crystal  symmetry  case  method  remark  result
rutile titanium dioxide  -  H–Mg defect pair (H_{i}–Mg_{Ti}), charge -1, C1 symmetry, atom: the defect's H, with 1 O and 1 Ti as neighbours  r²SCAN  the perfect host has unstable modes in r2SCAN  on-site force constant along the stiffest axis (all other atoms fixed) 44.1 eV/Å²; intermediate principal value of the onsite force-constant tensor Φii (all other atoms clamped) 3.92 eV/Å²; smallest eigenvalue of the on-site force-constant matrix with all other atoms held fixed 1.75 eV/Å²; ΔZPE (H − D, harmonic approximation) 91 meV
monoclinic hafnium oxide  -  Cu–Si defect pair (Cu_{i}–Si_{Hf}), charge 0, C1 symmetry, atom: the defect's Si, with 3 O and 1 Cu as neighbours  r²SCAN  -  on-site force constant along the stiffest axis (all other atoms fixed) 42.6 eV/Å²; intermediate principal value of the onsite force-constant tensor Φii (all other atoms clamped) 32.3 eV/Å²; smallest eigenvalue of the on-site force-constant matrix with all other atoms held fixed 28.7 eV/Å²
wurtzite zinc oxide  -  Na–F defect pair (Na_{Zn}–F_{O}), charge 0, Cs symmetry, atom: the defect's F, with 3 Zn and 1 Na as neighbours  r²SCAN  -  on-site force constant along the stiffest axis (all other atoms fixed) 5.98 eV/Å²; intermediate principal value of the onsite force-constant tensor Φii (all other atoms clamped) 5.49 eV/Å²; smallest eigenvalue of the on-site force-constant matrix with all other atoms held fixed 5.05 eV/Å²
diamond-cubic Ge  Fd-3m  O on Ge's site, at the measured lattice, charge -1, C2v symmetry, atom: the defect's O, with 2 Ge as neighbours  r²SCAN  -  on-site force constant along the stiffest axis (all other atoms fixed) 22.9 eV/Å²; intermediate principal value of the onsite force-constant tensor Φii (all other atoms clamped) 3.39 eV/Å²; smallest eigenvalue of the on-site force-constant matrix with all other atoms held fixed 0.56 eV/Å²
α-SnO  P4/nmm  N on O's site next to interstitial H, charge 0, C1 but nearly Cs symmetry, atom: the defect's H, with 1 N as neighbours  r²SCAN  -  on-site force constant along the stiffest axis (all other atoms fixed) 37.7 eV/Å²; intermediate principal value of the onsite force-constant tensor Φii (all other atoms clamped) 3.70 eV/Å²; smallest eigenvalue of the on-site force-constant matrix with all other atoms held fixed 1.11 eV/Å²; ΔZPE (H − D, harmonic approximation) 83 meV
cubic yttrium oxide  -  Si–N defect pair (Si_{Y}–N_{O}), charge +3, C1 symmetry, atom: the defect's Si, with 3 O and 1 N as neighbours  r²SCAN  -  on-site force constant along the stiffest axis (all other atoms fixed) 46.2 eV/Å²; intermediate principal value of the onsite force-constant tensor Φii (all other atoms clamped) 38.8 eV/Å²; smallest eigenvalue of the on-site force-constant matrix with all other atoms held fixed 30.3 eV/Å²
cassiterite (tin dioxide)  -  Si incorporated on the Sn sublattice, charge 0, D2h symmetry, atom: the defect's Si, with 6 O as neighbours  r²SCAN  -  on-site force constant along the stiffest axis (all other atoms fixed) 22.5 eV/Å²; intermediate principal value of the onsite force-constant tensor Φii (all other atoms clamped) 17.7 eV/Å²; smallest eigenvalue of the on-site force-constant matrix with all other atoms held fixed 14.0 eV/Å²
beta-Si3N4  P63/m  P on Si's site next to interstitial O, charge 0, Cs symmetry, atom: the defect's P, with 1 O and 3 N as neighbours  r²SCAN  -  on-site force constant along the stiffest axis (all other atoms fixed) 66.1 eV/Å²; intermediate principal value of the onsite force-constant tensor Φii (all other atoms clamped) 46.9 eV/Å²; smallest eigenvalue of the on-site force-constant matrix with all other atoms held fixed 40.3 eV/Å²
α-gallium nitride  -  Ca–B defect pair (Ca_{Ga}–B_{Ga}), charge 0, Cs symmetry, atom: the defect's B, with 3 N as neighbours  r²SCAN  -  on-site force constant along the stiffest axis (all other atoms fixed) 36.0 eV/Å²; intermediate principal value of the onsite force-constant tensor Φii (all other atoms clamped) 25.7 eV/Å²; smallest eigenvalue of the on-site force-constant matrix with all other atoms held fixed 16.1 eV/Å²
4H-silicon carbide  P63mc, hexagonal  complex formed by vanadium incorporated on the Si sublattice and a Si-on-C antisite, 4H polytype, charge +3, Cs symmetry, atom: the defect's Si, with 3 C and 1 V as neighbours  r²SCAN  -  on-site force constant along the stiffest axis (all other atoms fixed) 47.0 eV/Å²; intermediate principal value of the onsite force-constant tensor Φii (all other atoms clamped) 17.2 eV/Å²; smallest eigenvalue of the on-site force-constant matrix with all other atoms held fixed 9.77 eV/Å²